glassy Si$_{3}$N$_{4}$, reaction Si-N + HF → Si-F + H-N of one molecule with one Si-N bond, reactant geometry, molecule beside one Si–N bond (1.66 Å) picked for low saddle-point energy, attacked Si bound to 4 N, leaving N shared by 3 Si, angles of 113° and 121° with this bond; r2SCAN+rVV10 (remark: a learned potential made the glass); distance from the attacked Si to the leaving N 1.66 Å; distance from the attacked Si to the molecule's F 2.31 Å; distance from the molecule's F to the transferred H 0.98 Å; distance from the leaving N to the transferred H 2.41 Å